DFT results

| compound | symmetry | system | functional | remark | substitutional energy [eV] |
|---|---|---|---|---|---|
| rhombohedral Sc4PdNi2Zn | R-3m | Ti substituting for Sc (next to 4 Ni, 1 Pd and 3 Zn), site fraction 1/16 | r²SCAN | - | 0.41 |
| monoclinic SrLaIr | P21/m | Au substituting for Ir, site fraction 1/8 | vdW-DF-C09 | doubtful: it includes the strain energy of another functional's geometry | -0.35 |
| TiNi7 | Fm-3m | Hf substituting for Ti, 1 in 4 | GGA-PBEsol | - | 0.22 |
| rhombohedral Ta7Cu6 | R-3m | Zr substituting for Ta (12-fold site), site fraction 1/28 | r²SCAN | - | 0.26 |